DFT results

At the harmonic transition-state theory on RPBE//rev-vdW-DF2 level, CH$_{2}$NC* → CH$_{2}$* + CN* on Si-terminated IrSi(011) (lattice parameters b < a < c) shows a lg(k$_{fwd}$/s⁻¹) at 200 °C of -0.4, a lg(k$_{fwd}$/s⁻¹) at 300 °C of 2.2, a lg(k$_{fwd}$/s⁻¹) at 400 °C of 4.1 and a log10 k$_{b}$ (s⁻¹ per site, unit coverages) at 300 °C of 4.3.
At the B3LYP-D4/C-PCM with no outer waters level, [Ni(C$_{8}$H$_{4}$O$_{4}$)(H$_{2}$O)$_{5}$] dissolved in water (octahedral, triplet, ligand bound by 1 carboxyl O; ligand, in any protonation state: phthalate) shows a Ni–O(carboxyl) distance of 2.016 Å, a shortest nickel–water bond length of 2.087 Å and a length of the longest nickel–water bond of 2.109 Å.
At the DFT-r2SCAN level, oxygen vacancy with 2 incorporated fluorine atoms near the interface of amorphous Al$_{2}$O$_{3}$ on amorphous InGaZnO$_{4}$ (1.5 Å from interface 1 on the amorphous InGaZnO$_{4}$ side) (remark: one site in one model; a nearby site is lower; a lower state of another sort isn't counted; a lower structure may be missing; not checked against measurements) shows a binding energy against dissociation into 2 free F atoms (positive = bound), at E$_{F}$ = E$_{V}$ of amorphous InGaZnO$_{4}$ of 6.62 eV, a passivation energy gain relative to 2 free F atoms (positive = bound), for a midgap Fermi level in a-InGaZnO$_{4}$ of 8.13 eV and a binding energy of 2 F relative to free atoms (positive = bound), with the Fermi level at the conduction band minimum of amorphous InGaZnO$_{4}$ of 9.64 eV.
At the rev-vdW-DF2 level, the reaction CH2NH* → CH2N* + H* on Mo/N-terminated β-Mo2N(001) shows a r(N···H) of the scissile bond in the transition structure of 1.52 Å, an abs(ν$_{imag}$) at the TS, rigid slab of 1205 1/cm, a Bader charge on the adsorbate in the transition state (net) of -1.00 e and a ZPVE correction to the forward barrier height of -0.19 eV.
According to B3LYP-D4/C-PCM, the first transition state in the aqueous cleavage of the In-P bond of In(OH)2(H2O)-PH2 (a cluster model of InP) by water (3 further explicit waters, in pure water, hydrolysis; at this point: H transfer) has an In–P distance to the leaving group of 2.541 Å and a magnitude of the imaginary wavenumber of 1125 1/cm.
According to DFT-PBEsol, P_Ru at the Σ3 (112)[1$\bar{1}$0] STGB in CsCl-type RuAl (areal solute density 1/0.87 nm⁻²) (remark: not checked against measurements) has a change in ideal work of separation per segregant atom, Rice-Wang thermodynamic model, segregant at its most favourable site on either fracture surface (negative if embrittling) of -3.29 eV.
At the DFT-PBEsol level, a single Cu adatom on bare α-quartz SiO2(0001), closed by siloxane bridges (remark: the same calculation in r2SCAN+rVV10 missed its lab check on metal adatoms) shows an adatom binding energy relative to the free atom (negative = bound) of -0.104 eV.
At the r²SCAN+rVV10 level, wurtzite ZnO with titanium substituted on 2.08% of cation sites and a compensating cation-vacancy concentration of 2.08% of cation sites (zero stress, one Zn$_{46}$TiO$_{48}$ special quasirandom structure (SQS)) shows a crystal volume per cation-sublattice site of 23.45 Å³, a lattice parameter ratio c/a of 1.609 and an internal parameter u averaged over the cell of 0.3802.